Simulation summary

Within PET-OMat-S (machine-learned potential), a neutral missing phosphorus atom (6-fold site) in Cr₆MgP₄ (P-6m2) (33-atom cell, from the pure elements) is found to have a defect formation energy of 3.7 eV.